Calculated properties

compound & space group & system & method & remark & result \\
\hline
wurtzite GaN with 8.33% Sc on the cation sublattice & - & film orientation (0001), biaxial strain -1%, one Ga44Sc4N48 SQS, switching path: uniform, via layered hexagonal & DFT-LDA & the same calculation in r2SCAN+rVV10 missed its lab check; real films switch at far lower fields & intrinsic coercive field for forward switching, from the steepest slope of the energy path 44.7 MV/cm; intrinsic coercive field for backward switching, from the steepest slope of the energy path 44.9 MV/cm \\
interstitial hydrogen in low-density amorphous InGaZnO4 (4.75 g/cm³) & - & number of atoms: 168, sample index: 5, Fermi level: CBM, reference: ½H2 & HISS & a learned potential made the glass; the activation energy is too high, to judge by measurements & formation energy of the most stable site plus percolation barrier for migration, charge +1 1.07 eV \\
W(CO)6 adsorbed on TiN(111) whose next N layer is made up entirely of O, with one H per three O, attached to O & - & molecular adsorbate, areal density 1.08 nm⁻² & r²SCAN+rVV10 & an idealized termination & net QTAIM charge of the adsorbate 0.00 e; Δφ upon adsorption -0.31 eV \\
dissociation of adsorbed SiH4 into adsorbed SiH3 and H on O-precovered Ru(0001) (7.9 O atoms per nm²) & - & slab area 1.02 × 10⁻¹⁴ cm² per cell & harmonic transition-state theory on RPBE//rev-vdW-DF2 & - & log10 of the backward rate constant in site⁻¹ s⁻¹ at 300 °C and unit coverages 12.3; log10 γ (reaction probability per gas-phase collision with the surface, no blocking by the layer, 300 °C) 0.0 \\
HN(CH3)2 on Si-terminated NbSi2(10-12) & - & - & rev-vdW-DF2 & this method missed its lab check on binding energies & Gibbs adsorption energy within the harmonic approximation at 200 °C and 10 Pa 0.12 eV; Gibbs adsorption energy within the harmonic approximation at 300 °C and 10 Pa 0.37 eV; Gibbs adsorption energy within the harmonic approximation at 400 °C and 10 Pa 0.62 eV \\
t-phase Hf0.5Zr0.5O2 (P42/nmc) with 6.25% Al (cation-site basis) and 1.56% compensating O vacancies (O-site basis) & - & epitaxially strained to the (001) plane of the polar phase at -3% biaxial strain, in its own lowest-energy orientation, single Hf15Zr15Al2O63 SQS & r²SCAN+rVV10 & the tetragonal cell is distorted, and is tetragonal only on average & density 8.161 g/cm3; effective frequency of the polar phonons 257 cm-1 \\
the reaction 5/2 [AlCl3]2(g) + TiF4(g) + 13/2 H2(g) → Al3Ti(s) + 2 AlClF2(g) + 13 HCl(g) & - & - & optB88-vdW//rev-vdW-DF2 & this method missed its lab check, putting depositions too far uphill & ΔEel for the reaction 16.41 eV; reaction Gibbs energy at 200 °C with all gaseous species at partial pressures of 1 bar 12.68 eV; reaction Gibbs energy at 300 °C with all gaseous species at partial pressures of 1 bar 11.92 eV; reaction Gibbs energy at 400 °C with all gaseous species at partial pressures of 1 bar 11.17 eV \\
Sr3Au2 & R-3 & r2SCAN structure & DFT (r2SCAN) & - & mean Fermi velocity vF 3.78 ×10⁵ m/s \\
neutral Zn atom interacting with a neutral Tl atom in vacuum & - & lowest electronic state found, relative to the separated-atom limit & scalar-relativistic Hartree-Fock & not checked against measurements & V(r = 0.8 Å) 519.8 eV; V(r = 0.9 Å) 324.3 eV; V(r = 1 Å) 208.1 eV \\
amorphous InGaZnO_x (In/Ga/Zn molar ratio 1/2/1) & - & O atom (bonded to 2 In and 1 Ga at 1.86 to 2.13 Å) (the lower in coupling of 2 such), non-defective cell, melt-quench realization 4 & DFT (r2SCAN) & such values missed their lab check; a learned potential made the glass & ¹⁷O C_Q 4.50 MHz; electric field gradient asymmetry parameter 0.38 \\
the reaction CHOH* → HCO* + H* on Si-terminated tetragonal WSi2(112) & - & - & harmonic transition-state theory on r²SCAN+rVV10//rev-vdW-DF2 & the same calculation in rev-vdW-DF2 missed its lab check on barriers; the surface itself rearranges & base-10 logarithm of the forward reaction rate constant in s⁻¹ at 200 °C 5.6; base-10 logarithm of the forward reaction rate constant in s⁻¹ at 300 °C 7.0; base-10 logarithm of the forward reaction rate constant in s⁻¹ at 400 °C 8.0 \\
ZnS & P63mc & inclusion of four cubically stacked layers on (0001), both faces together, repeated every 56 Å & DFT (r2SCAN) & not checked against measurements; a shift away from the gap comes only from the repetition & computed bandgap narrowing 0.025 eV; ΔE_VBM (E_VBM minus that of the perfect crystal) -0.001 eV; ΔEc relative to the perfect crystal (positive = higher in energy) -0.026 eV \\
amorphous Si3N4 with 4.3 NH2 and 4.3 NH per nm² & - & reaction [C2H3O2]* + HfCp(OMe)3 → OMe* + [C2H3O2]Hf(C5H5)(OMe)2 (HfCp(OMe)3 = (cyclopentadienyl)trimethoxohafnium) at a full inhibitor layer of acetic acid (bound by AcOH + NH2* → C2H3O2* + NH3; 4.3 per nm²), less one molecule per cell,, 1.16 nm² cell & rev-vdW-DF2//r²SCAN+rVV10 & not checked against measurements; its edge-sharing tetrahedra may be unusually reactive; one patch of a glass that a learned potential made; the slab has a lower form & TS energy relative to separated reactants 0.83 eV; activation energy Ea referenced to the adsorbed state 1.68 eV; energy change of reaction from isolated reactants to adsorbed products -0.88 eV; overall energy change of reaction from isolated reactants to isolated products -0.27 eV \\
splitting of a free InHFCl molecule into neutral InHCl and F fragments & - & - & B2GP-PLYP-D3(BJ)//ωB97X-D3(BJ) & not checked against measurements & bond strength (BDE, 0 K) 4.74 eV \\
Si (silicon) & Fd-3m & decohesion at a (111) layer of interstitial fluorine atoms, 1.95 F atoms/nm² (1 per 4 primitive surface cells), charge-neutral supercell, cleaved between atomic layers 2.36 Å apart, F on the relaxed cleavage surface & DFT (r2SCAN) & - & net Bader charge of fluorine -0.86 e; minimum F-Si distance 1.615 Å; height h_F above the highest host surface atom 1.21 Å; μ(F) 0.00 μB \\
sapphire (alumina) & - & vacancy on the O sublattice neighboring C at the O position, most favourable atomic arrangement for each defect charge & hybrid DFT (HSE06) & the supercell may bias an open shell's anisotropy; not checked against measurements & formation energy relative to the unstrained crystal at -1.5% hydrostatic volume strain, charge +1, Fermi energy at the valence band edge 186 meV; formation energy relative to the unstrained crystal at +1.5% hydrostatic volume strain, charge +1, Fermi energy at the valence band edge -189 meV; E_form(ε_biax = -2%) − E_form(ε_biax = 0), (001) plane, q = +1, EF = EV 536 meV; E_form(ε_biax = +2%) − E_form(ε_biax = 0), (001) plane, q = +1, EF = EV -379 meV; strain-induced shift in formation energy for the lowest-energy defect orientation, uniaxial stress along [100], -1% strain, q = +1, EF = E_VBM 66 meV; strain-induced shift in formation energy for the lowest-energy defect orientation, uniaxial stress along [100], +1% strain, q = +1, EF = E_VBM -100 meV \\
α-cristobalite SiO2(101) with 4.9 single silanols per nm² & - & reaction O-GaMe2* + O3 → O-GaMe(CH2-OOOH)* (oxidant's insertion; following O-H* + GaMe3 → O-GaMe2* + CH4; the grafted Ga is bonded to one O and one OH of the surface), 1.63 nm² cell & ωB97M-V//r²SCAN+rVV10 & not checked against measurements & reaction energy with the separated reactants as the zero of energy, to the product -2.29 eV; reaction energy relative to the separated reactants, product at the best site found -2.44 eV \\
a-Al2O3 between two TiN(001) contacts & - & N atom (bonded to 5 Ti at 2.03 to 2.15 Å; in the electrode's outer plane) in a stack & DFT (r2SCAN) & one small model of the interface; the stack has a lower, rebuilt form & ground-state QTAIM charge of N -1.74 e \\
amorphous Ga-Zn mixed oxide with a molar Ga-to-Zn ratio of 1:2 & - & O atom (bonded to 2 Ga and 1 Zn; 2.74 Å from the defect) at interstitial H (charge -1; as H on metal; nearest metals Zn at 1.6 Å, Zn at 1.8 Å, Zn at 2.8 Å, Zn at 3.2 Å and Ga at 3.3 Å) & DFT (r2SCAN) & such values missed their lab check; a learned potential made the glass; usually not the lowest form at this charge; includes a lasting rearrangement of the glass & ¹⁷O C_Q 4.93 MHz; electric field gradient asymmetry parameter 0.69 \\
Al(CH3)3Br adsorbed on Al-terminated γ-TiAl(110) & - & - & rev-vdW-DF2 & - & net atoms-in-molecules (AIM) charge of the adsorbate -0.87 e; adsorption-induced work function change at a coverage of one adsorbate per 1.37 nm² 0.46 eV; maximum harmonic vibrational wavenumber of the adsorbate 3077 cm-1 \\
In2LiRu & Fm-3m & - & LAK & not checked against measurements & specific Sharvin conductance, (001) plane 0.766 ×10¹⁵ S/m²; specific Sharvin conductance, (110) plane 0.756 ×10¹⁵ S/m²; specific Sharvin conductance, (111) plane 0.745 ×10¹⁵ S/m²; ballistic conductance per area, mean over all planes 0.758 ×10¹⁵ S/m² \\
amorphous In-Ga oxide (In:Ga = 1:1) & - & O atom (bonded to 1 In and 2 Ga; 2.82 Å from the defect) at an O vacancy holding one H (charge +1; as H on metal; the missing O was bonded to 2 In and 1 Ga; nearest metals In at 1.8 Å, In at 2.0 Å, Ga at 2.8 Å, In at 3.6 Å and Ga at 3.7 Å) & DFT (r2SCAN) & such values missed their lab check; a learned potential made the glass; includes a lasting rearrangement of the glass & ¹⁷O C_Q 6.02 MHz; electric field gradient asymmetry parameter 0.27 \\
gas-phase dissociative ionization e⁻ + Rh(dmae)2 → Rh(dmae)⁺ + dmae + 2 e⁻ & - & dmae: 2-dimethylaminoethoxo & B2GP-PLYP-D3(BJ)//ωB97X-D3(BJ) & not checked against measurements & minimum energy thermochemically required for the reaction at 0 K 11.29 eV \\
amorphous In-Ga-Zn oxide (In:Ga:Zn = 1:3:6) & - & Zn atom (bonded to 4 O; 3.57 Å from the defect) at an O vacancy holding two H (charge 0; as two H on metals; the missing O was bonded to 1 Ga and 3 Zn; nearest metals Ga at 1.9 Å, Zn at 2.0 Å, Zn at 2.0 Å, Zn at 2.3 Å and Ga at 3.4 Å) & DFT (r2SCAN) & not checked against measurements; a learned potential made the glass; with the core hole its sign may differ & Zn 1s binding energy shift in the initial-state approximation, relative to the Zn mean in the pristine film 0.34 eV; initial-state ΔBE(Zn 1s) vs. the same atom without the defect -0.05 eV \\